Computed values

C (space group Fd-3m), N on C's site next to interstitial H, in its lowest form at each charge / DD-r2SCAN / lowest eigenvalue of the elastic dipole tensor in charge state 0 (positive for lattice expansion) -0.7 eV / second-largest principal component of the elastic dipole tensor for charge state 0 (positive if the defect expands the lattice) -0.7 eV / maximum eigenvalue of the elastic dipole tensor P_ij for q = 0 (positive = expansive) 41.9 eV
S + Pb system (two neutral atoms in free space), best candidate found for the electronic ground state / scalar-relativistic r2SCAN / HOMO energy at 0.7 Å -3.62 eV / HOMO energy at 0.8 Å -3.36 eV / HOMO energy at 0.9 Å -3.45 eV / HOMO energy at 1 Å -3.67 eV / HOMO energy at 1.1 Å -3.89 eV / HOMO energy at 1.2 Å -4.11 eV
formation of AlH2* and N(CH3)3* from AlH2(N(CH3)3)* on the (110)-oriented Mo surface / r2SCAN+rVV10//rev-vdW-DF2 (remark: this method puts whole depositions too far uphill) / energy of reaction with all species adsorbed separately 0.54 eV
α-Al2O3 (space group R-3c), Cl on O's site next to a vacancy of O, charge 0, spin 1/2, about C1 symmetry, nucleus: Cl with 4 Al at 2.17 to 2.33 Å, part of the defect, 2.27 Å from the atom with the most spin / r2SCAN on HSE06 geometries (remark: the isotropic part lacks core polarization; in a test radical the isotropic part was over 25% off the all-electron value) / Fermi contact term for ³⁵Cl 16.6 MHz / anisotropic HFCC b for ³⁵Cl (A∥ = a_iso + 2b) 0.98 MHz
a-In–Ga–Zn–O with cation ratio In:Ga:Zn = 5:1:3, O atom (neighbours In at 2.10 Å (which has 6 O), In at 2.11 Å (6 O), Zn at 2.20 Å (4 O), Zn at 2.22 Å (4 O); 2.58 Å from the defect) at interstitial H (charge -1; as H on metal; nearest metals Zn at 1.7 Å, Zn at 1.8 Å, Zn at 1.9 Å, In at 3.3 Å and In at 3.3 Å) / HSE06 on r2SCAN geometries (remark: such values missed their lab check; a learned potential made the glass; usually not the lowest form at this charge; the sign means little, as η is near 1) / ¹⁷O NMR quadrupolar coupling parameter C_Q -4.12 MHz / η (EFG) 0.90
Ni(PF3)3 on Al/Ni-terminated NiAl(110) with 4.9 preadsorbed Al(CH3) per nm², cell cross-section 1.64 nm^2 / rev-vdW-DF2 / q_ads (Bader) -0.72 e / work function change upon adsorption, ΔΦ 0.37 eV / highest unscaled harmonic adsorbate frequency ω_max 825 cm-1
the second transition state in the aqueous cleavage of the Ga-P bond of GaCl2(H2O)-PH2 (a cluster model of GaP) by acid hydrolysis with H3O⁺, 3 further explicit waters, etchant at 1 mol/L, hydrolysis; at this point: Ga-P breaks / B3LYP-D4/C-PCM / interatomic distance r(Ga-P) for the bond to the departing group 3.134 Å / imaginary frequency (absolute value) 77 cm-1
non-crystalline HfO2 with 6.7 surface OH groups per square nanometer, reaction C5H13O2Si* + H2 → C5H14O2Si + H* at a full inhibitor layer of trimethoxy(propyl)silane (bound by Si(nPr)(OMe)3 + H* → SiC5H13O2* + CH4O; 2.5 per nm²), simulation cell cross-section 1.19 nm² / r2SCAN+rVV10 (remark: this method missed its lab check on layers' densities and losses; a higher saddle may lie on the way; one patch of a glass that a learned potential made; the reference surface relaxed to a lower form) / activation barrier from the adsorbed state 1.96 eV / energy of the transition state with respect to the separated reactants 1.91 eV